## NiCuSb2 (space group P-3m1), (11-20) surface, 14.2 Å film
r2SCAN results
average nearest-neighbor distance: 2.538 Å
slab thickness d between the centres of the outermost atoms: 12.24 Å
minimum nearest-neighbour distance: 2.476 Å

## Sn2Hf2S3Se5 (space group P3m1), neutral Hf interstitial, relative to the pure elements, supercell of 36 atoms
rVV10 results
formation enthalpy: -2.8 eV

## TiAg2Cu3Al4 (space group Cm), (010) surface, 6.2 Å film
PBEsol results
surface energy: 1.3 J m⁻²

## GaNi5Se8 (space group I-4m2)
r2SCAN+rVV10 results
mean density of states in a window of roughly ±0.4 eV centred on EF: 0.609 states/eV per atom

## RuTa2N3 (space group P-62m)
PBEsol results
bulk modulus K: 335 GPa

## In6YLa (space group P4/mmm), substitutional Al impurity at the In site (next to 8 In, 2 La and 2 Y), 1 out of 24
LDA results
mean density of states in a window of roughly ±0.4 eV centred on EF: 0.450 states/eV per atom

## N2SI2 (space group P21/c), two-dimensional (2D) nanosheet, 2 ML
r2SCAN+D3(BJ) results
average nearest-neighbor distance: 1.754 Å
thickness between the outermost atoms: 4.064 Å
average layer-to-layer distance: 3.665 Å

## Sn2TaTi3 (space group P-3m1), (10-10)-oriented surface, film thickness 8.1 Å
r2SCAN results
mean density of states in a window of roughly ±0.2 eV centred on EF: 1.054 states/eV per atom

## Ga4Zn3PtCa2 (space group P-4m2), substitutional Sr impurity at the Ca site, 1 out of 8
PBEsol results
ΔE_sub: 0.0 eV

## VRbOBr4 (space group C2), neutral O monovacancy, cell size N_atoms = 28
r2SCAN+D3(BJ) results
mean outward relaxation of the nearest neighbours around the defect: 1.006 Å
maximum atomic displacement in the host lattice: 1.006 Å

## Sn3Nb2Zr3 (space group P63/mcm), neutral Sn monovacancy, relative to the pure elements, supercell of 32 atoms
HSE06 results
remark: doubtful: it includes the strain energy of another functional's geometry
formation enthalpy: 4.0 eV

## Al2C (space group P63/mmc)
r2SCAN results
cell parameter a: 3.121 Å
unit cell dimension c: 9.332 Å
mass density: 2.783 g/cm3
average nearest-neighbor distance: 2.072 Å
minimum nearest-neighbour distance: 2.072 Å

## ZnCo3 (space group R-3m), (10-10)-oriented surface, film thickness 5.8 Å
PET-OMat-S (machine-learned potential) results
surface energy: 1.9 J m⁻²

## Ti2ZrN3 (space group C2/m)
MS2 results
remark: doubtful: it includes the strain energy of another functional's geometry
formation enthalpy: -1.8 eV per atom

## Mn3Ni2 (space group P4/mmm)
r2SCAN results
mean density of states in a window of roughly ±0.2 eV centred on EF: 0.488 states/eV per atom
DOS spin polarization near EF: -35.65 %
largest on-site spin moment: 3.833 Bohr magnetons

## V2FeBaAg2O8 (space group P-3m1)
r2SCAN results
formation enthalpy: -2.1 eV per atom